Simulation summary

BaTiRhP2 (I-4m2)
functional: DFT (r2SCAN)
position of the reflectivity dip: 640 nm
reflectance at the dip: 32 %

C₁₁H₁₀O₄ (P1̄)
functional: r2SCAN+rVV10
distance between the nearest hydrogen and oxygen atoms: 0.99 Å
distance between the nearest carbon and hydrogen atoms: 1.08 Å
distance between the nearest carbon and oxygen atoms: 1.21 Å
distance between nearest carbon atoms: 1.34 Å

HO₅PSn (P1̄)
functional: hybrid DFT (HSE06)
calculated Eg (direct): 5.27 eV
calculated band gap with SOC: 5.28 eV
calculated minimum direct band gap with spin-orbit coupling: 5.28 eV

CaPt3Si (I4mm)
functional: DFT (r2SCAN)
Ca 3d partial density of states at the Fermi level per eV per Ca atom: 0.14
Pt 5d partial density of states at the Fermi level per eV per Pt atom: 0.12
Si 3p partial density of states at the Fermi level per eV per Si atom: 0.28

C₁₀H₉CuN₂O₈ (P1̄)
functional: r2SCAN+rVV10
n(C 2p) per atom summed over filled states: 2.2
C 2p-band center vs. VBM (occupied states): -6.82 eV
n(O 2p) per atom summed over filled states: 4.6
O 2p-band center vs. VBM (occupied states): -5.66 eV

Na2MgS2 (Ibam)
functional: DFT (r2SCAN)
average Bader volume of Na: 10.3 Å3
average Bader volume of Mg: 6.1 Å3
average Bader volume of S: 42.6 Å3

Au₂GeNiO₄ (P2/m)
functional: r2SCAN+U
n(Ni 3d) per atom summed over filled states: 8.2
Ni 3d-band center vs. VBM (occupied states): -4.03 eV
n(Au 5d) per atom summed over filled states: 9.5
Au 5d-band center vs. VBM (occupied states): -3.60 eV
n(Ge 4s) per atom summed over filled states: 0.6
Ge 4s-band center vs. VBM (occupied states): -9.87 eV

C₂₂H₂₃ClN₂O₃ (P1)
functional: r2SCAN+rVV10
cell volume per atom: 9 Å³/atom

AuFe₂Ni₉ (P4/mmm)
functional: DFT (r2SCAN)
density of states at the Fermi energy including spin-orbit interaction: 0.63 per eV per atom

RaGaSnH (P3m1)
functional: r2SCAN+rVV10
in-plane electron effective mass m*ab: 0.030 m_e
effective electron mass in the c direction: 0.38 m_e

C₃Ge₃Ta₂Zr₄ (C2/c)
functional: DFT (r2SCAN)
Drude plasma frequency: 3.97 eV
RMS Fermi velocity: 4.87 ×10⁵ m/s
ρ0λ product: 16.3 ×10⁻¹⁶ Ω m²
ωp,min: 2.74 eV
ħω_p (max): 4.52 eV
resistivity–mean free path product along the best axis: 12.9 ×10⁻¹⁶ Ω m²

Be₂F₈RbV (R3̄)
functional: r2SCAN + SOC
orbital moment of V for c-axis magnetisation: -0.026 μB
mL(V) with spins along the a direction: -0.038 μB

half-Heusler PbPdZr
functional: hybrid DFT (HSE06)
calculated energy gap: 0.5 eV

CeO₆Tl₂U (Fm3̄m)
functional: r2SCAN shifted to the HSE06 gap
refractive index in the long-wavelength limit: 2.39
high-frequency dielectric constant ε∞: 5.70
n at 589 nm: 2.52
photon energy at which the direct absorption coefficient reaches 1 μm⁻¹: 3.01 eV
calculated absorption edge offset above Eg: 0.27 eV
photon energy at which the direct absorption coefficient reaches 10 μm⁻¹: 3.66 eV

MgSr₂Zn₃ (Imm2)
functional: DFT (r2SCAN)
cell volume per atom: 27 Å³/atom

Al₃B₄EuO₁₂ (C2)
functional: r2SCAN shifted to the HSE06 gap
photon energy at which the direct absorption coefficient reaches 1 μm⁻¹: 2.98 eV
calculated absorption edge offset above Eg: 0.05 eV
photon energy at which the direct absorption coefficient reaches 10 μm⁻¹: 3.00 eV
direct-transition absorption coefficient α(589 nm): 0.00 per μm
η_max of an ideal 0.5 μm thick solar cell (direct transitions only): 4.8 %

VNi6Ge (P4/mmm)
functional: DFT (r2SCAN)
Drude plasma frequency: 2.55 eV
RMS Fermi velocity: 2.02 ×10⁵ m/s
ρ0λ product: 17.0 ×10⁻¹⁶ Ω m²
ωp,min: 2.41 eV
ħω_p (max): 2.62 eV
resistivity–mean free path product along the best axis: 15.9 ×10⁻¹⁶ Ω m²

CaNiSi (P2₁3)
functional: DFT (r2SCAN)
interband part of Im ε(ω) at a photon energy of 3 eV: 7.5
interband part of Im ε(ω) at a photon energy of 5 eV: 6.2

LaO₄Pt₂ (I4₁/a)
functional: DFT (r2SCAN)
distance between the nearest platinum and oxygen atoms: 2.01 Å
distance between the nearest lanthanum and oxygen atoms: 2.45 Å

Au₆CuSb (P4/mmm)
functional: DFT (r2SCAN)
interband part of Im ε(ω) at a photon energy of 0.5 eV: 108
interband part of Im ε(ω) at a photon energy of 0.75 eV: 85
interband part of Im ε(ω) at a photon energy of 1 eV: 52
interband part of Im ε(ω) at a photon energy of 1.25 eV: 35
interband part of Im ε(ω) at a photon energy of 1.5 eV: 20
interband part of Im ε(ω) at a photon energy of 2 eV: 13

Al₅PtZr (P4/mmm)
functional: DFT (r2SCAN)
K0: 123 GPa

O₉SeThV₂ (Pbcm)
functional: DFT (r2SCAN)
mh* (∥ b): 7.4 m_e
effective mass of holes in the c direction: 13 m_e
mh* along a: 26 m_e

AuMg₃Zn₂ (Cmmm)
functional: DFT (r2SCAN)
cell volume per atom: 17 Å³/atom

Sr3Mg2Pd4 (C2/m)
functional: DFT (r2SCAN)
worst-axis ρ0λ: 27.2 ×10⁻¹⁶ Ω m²

AgAs₂Y (P4/nmm)
functional: DFT (r2SCAN)
interband part of Im ε(ω) at a photon energy of 3 eV: 10
interband part of Im ε(ω) at a photon energy of 5 eV: 8.0

C2H12B2N2 (P21/c)
functional: r2SCAN+rVV10 shifted to the HSE06 gap
refractive index in the long-wavelength limit: 1.62
high-frequency dielectric constant ε∞: 2.63
n at 589 nm: 1.64
birefringence Δn at long wavelengths: 0.028
birefringence at 589 nm: 0.030
Abbe number (νd): 62

GeI₆Mg₂ (P3̄1m)
functional: r2SCAN+rVV10
effective mass of electrons: 0.74 m_e

NdGa2Al2 (I4/mmm)
functional: DFT (r2SCAN)
n(Al 3p) per atom summed over filled states: 2.0
centroid of the occupied Al 3p PDOS (EF = 0): -4.30 eV

Cl₆SnTiTl (C2/c)
functional: r2SCAN+U+rVV10
Ti-site μ_spin magnitude (incl. SOC): 0.83 μB
total spin magnetic moment with spin-orbit coupling: 1.00 μB per formula unit

CaGeNNi₂ (Cmcm)
functional: DFT (r2SCAN)
average partial charge on calcium by Bader partitioning: 1.44 e
average partial charge on nickel by Bader partitioning: 0.06 e
average partial charge on germanium by Bader partitioning: -0.18 e
average partial charge on nitrogen by Bader partitioning: -1.39 e

eta-carbide CNi₃W₃
functional: DFT (r2SCAN)
Drude plasma frequency: 1.95 eV
RMS Fermi velocity: 1.46 ×10⁵ m/s
ρ0λ product: 20.6 ×10⁻¹⁶ Ω m²

Ba2AuZn5 (Cmcm)
functional: DFT (r2SCAN)
interband part of Im ε(ω) at a photon energy of 0.5 eV: 106
interband part of Im ε(ω) at a photon energy of 0.75 eV: 68
interband part of Im ε(ω) at a photon energy of 1 eV: 50
interband part of Im ε(ω) at a photon energy of 1.25 eV: 38
interband part of Im ε(ω) at a photon energy of 1.5 eV: 27
interband part of Im ε(ω) at a photon energy of 2 eV: 14